Calculated properties

Q: What does PET-OMat-S (machine-learned potential) give for InAl3GaSb5 (Pm)?
A: The bulk modulus B is 44 GPa.